Compound	Symmetry	Method	Mixing energy relative to LiRuO2 and NaRuO2 in the Pnnm structure [meV/atom]
NaLiRu2O4	Fdd2	MACE-MPA-0 (machine-learned potential)	16.17